Compound, Theory, Remark, Result
"α-Ti3AlC2(0001)/orthorhombic ZnGeN2(120) interface, lattice match 2", r2SCAN+rVV10, -, d_min (film–substrate) 1.95 Å; potential step due to the interface dipole 0.600 eV
hexagonal Nb2AlC(0001)/α-Ti3AlC2(0001) interface, r2SCAN+rVV10, -, W_sep 5.11 J m-2; d_min (film–substrate) 2.87 Å; Φ(Nb2AlC) − Φ(Ti3AlC2) 0.492 eV
IrO2 on InAlAs2(110), r2SCAN with HSE06 band edges, this method failed a lab check: a barrier's change between two contacts on one III–V crystal; this method failed a lab check: a barrier's change between two nitrides or other such compounds on Si or Ge, Schottky barrier height for electrons -0.0742 eV; Schottky barrier height for holes 1.43 eV
α-Ti3SiC2(0001)/rhombohedral La4Ti3O12(0001) interface, r2SCAN+rVV10, -, d_min (film–substrate) 2.01 Å; potential step due to the interface dipole 2.62 eV
Au(111) bonded to LaOBr(001), r2SCAN+rVV10, -, vertical distance across the interface 3.19 Å
Fm-3m NbN(100) on Fm-3m Cu(111), r2SCAN+rVV10, -, W_sep 1.96 J m-2; d_min (film–substrate) 2.58 Å; Φ(NbN) − Φ(Cu) -1.71 eV
monoclinic CuAl(001)/tetragonal HgCdTe2(001) [zincblende (100)] interface, r2SCAN+rVV10, this method failed a lab check: work of separation, W_sep 0.926 J m-2
La/InGaP2(110) contact, r2SCAN, -, specific interface energy γ_i -3.36 J m-2